Simulation summary

transition-state theory on ωB97M-V//r2SCAN+rVV10 gives the reaction Mo(CO)6 → Mo(CO)5* + CO on a-SiO₂ with a surface OH coverage of 4.1 per nm² (cell footprint 1.45 nm², gas pressure set to 10 Pa) (remark: r2SCAN+rVV10 missed its lab check on sticking probabilities; one patch of a glass that a learned potential made; the slab has a lower form) a Arrhenius activation energy of the reaction from the adsorbed state (250 °C) of 0.98 eV, a log10 of the rate constant of the reaction from the adsorbed state in s⁻¹ (250 °C) of 3.8, a log10 of the reverse rate constant in s⁻¹ (250 °C) of 8.9 and a log10 of the reaction probability per collision (250 °C) of -7.3. transition-state theory on optB88-vdW//r2SCAN+rVV10 predicts that the reaction N-H* + Hf(NMe2)4 → N-Hf(NMe2)3* + HNMe2 (Hf(NMe2)4 = tetrakis(dimethylamido)hafnium) at a full inhibitor layer of benzotriazole (bound by benzotriazole + NH2* → C6H4N3* + NH3; 3.4 per nm²), less one molecule per cell, on non-crystalline Si₃N₄ with 4.3 surface NH₂ and 4.3 surface NH per square nanometer (cell footprint 1.16 nm², gas pressure set to 10 Pa) (remark: not checked against measurements; its edge-sharing tetrahedra may be unusually reactive; one patch of a glass that a learned potential made; the slab has a lower form; with estimated vibrations) has a Arrhenius activation energy of the reaction from the adsorbed state (250 °C) of 1.67 eV, a log10 of the rate constant of the reaction from the adsorbed state in s⁻¹ (250 °C) of -7.6, a log10 of the reverse rate constant in s⁻¹ (250 °C) of 11.6 and a log10 of the reaction probability per collision (250 °C) of -14.6. transition-state theory on r2SCAN+rVV10 gives the reaction Hf(OtBu)4 → C16H35HfO4* + H* (by C-H scission; Hf(OtBu)4 = tetrakis(tert-butoxo)hafnium) at a full inhibitor layer of bis(dimethylamino)dimethylsilane (bound by SiMe2(NMe2)2 → SiC4H12N* + C2H6N*; 1.3 per nm²) on clean (110) surface of tungsten (cell footprint 1.48 nm², gas pressure set to 10 Pa) (remark: not checked against measurements; the inhibitors move aside, over an unknown barrier; with estimated vibrations) a Arrhenius activation energy of the reaction from the adsorbed state (250 °C) of 1.27 eV, a log10 of the prefactor of the reaction from the adsorbed state in s⁻¹ (250 °C) of 9.7, a log10 of the rate constant of the reaction from the adsorbed state in s⁻¹ (250 °C) of -2.5, a log10 of the reverse rate constant in s⁻¹ (250 °C) of 4.9 and a log10 of the reaction probability per collision (250 °C) of -15.6. transition-state theory on rev-vdW-DF2//r2SCAN+rVV10 gives the reaction OH* + aniline → NHPh* + H2O on amorphous Al2O3 with 7.2 OH per nm² (1.11 nm² cell, gas at 10 Pa) (remark: this method missed its lab check on sticking probabilities; one patch of a glass that a learned potential made; the slab has a lower form) a Arrhenius activation energy of the reaction from the adsorbed state (250 °C) of 1.42 eV, a log10 of the rate constant of the reaction from the adsorbed state in s⁻¹ (250 °C) of -1.1, a log10 of the reverse rate constant in s⁻¹ (250 °C) of 8.2 and a log10 of the reaction probability per collision (250 °C) of -7.7.